DFT results

We ran PBE on ordered Ga₀.₂₅Sc₀.₇₅N (I4/mmm, No. 139) and found that its formation energy is -1.38 eV/atom.
When hafnium(III) nitride (HfN) (Fm-3m, No. 225) (in the NbN lattice) is calculated with PBE (remark: doubtful), the average Fermi velocity is 11.44 10⁵ m/s.
When InGaO₃ (P6₃/mmc, No. 194) is calculated with PBE0@PBE, the calculated minimum direct energy gap is 3.756 eV. Measurements on InGaO3 (β-Ga2O3 type, C2/m) find a band gap of 3.3 eV (approximate).
We ran r2SCAN on In4Ga2P3As3 (Cm) (remark: doubtful: it includes the strain energy of another functional's geometry) and found that its formation energy is -0.40 eV/atom.
We ran PBE+D3(BJ) on ordered Sb₂Se₀.₅Te₂.₅ (C2/m, No. 12) and found that its formation energy is -0.15 eV/atom.
We ran MACE-MPA-0 (machine-learned potential) on Mg₄TiSnO₈ (F-43m, No. 216) (remark: without LO-TO splitting) and found that its highest-frequency Γ mode without LO–TO splitting is 708 cm^-1.
We ran MACE-MPA-0 (machine-learned potential) on SrMgOS (R3m, No. 160) and found that its elastic stiffness c11 is -7.09 GPa, its elastic stiffness c12 is 160.8 GPa, its elastic stiffness c13 is 43.37 GPa, its elastic stiffness c33 is 138.2 GPa and its elastic stiffness c44 is 13.57 GPa.
We ran B3LYP on SiCO4 (P21) and found that its calculated minimum direct energy gap is 8.949 eV.
We ran r2SCAN on In₃Ga₃PAs₅ (Pmm2, No. 25) (-0.75% uniaxial strain parallel to [001]) and found that its distance from gallium to the furthest atom in its first coordination sphere is 2.491 angstrom and its mean ε_trans is 0.249 %.
When MoMnO₄ (Cmmm, No. 65) (at 5 GPa) is calculated with PBEsol, the calculated VBM–CBM gap is 0.00 eV.
When Pb₂ZrNbO₆ (R3m, No. 160) is calculated with MACE-MPA-0 (machine-learned potential), the Hill shear modulus is 33.76 GPa, the E_VRH is 92.13 GPa, the elastic stiffness c11 is 185.1 GPa, the elastic stiffness c12 is 91.71 GPa, the elastic stiffness c13 is 79.61 GPa and the elastic stiffness c33 is 154.7 GPa.
When an atomically thin sheet of WAsBr (isotropic in-plane strain of +2%) is calculated with r2SCAN (remark: doubtful), the ionization energy is 6.01 eV.